| Formula | Space group | Theory | Absolute value of eQV_zz/h at the copper nucleus [MHz] | Highest pure quadrupole resonance frequency of copper [MHz] | Zinc electric field gradient (Vzz) [×10²¹ V/m²] | Electric field gradient asymmetry η at the zinc nucleus | Absolute value of eQV_zz/h at the zinc nucleus [MHz] | Highest pure quadrupole resonance frequency of zinc [MHz] |
|---|---|---|---|---|---|---|---|---|
| hexagonal CuGa3Pd2Zn3 | P-62m, no. 189 | DFT (r2SCAN) | 9.38 | 4.69 | 3.05 | 0.54 | 9.01 | 2.57 |